DFT (r2SCAN) predicts that the point defect Li_{i} in zinc-blende indium phosphide (q = +1) has a Li-P bond length (4 nearest P atoms) of 2.55 Å, a Li–P bond-stretching force constant (4 nearest P neighbours) of 1.2 eV/Å², a Li-In bond length (6 nearest In atoms) of 3.06 Å and a Li–In bond-stretching force constant (6 nearest In neighbours) of 0.9 eV/Å².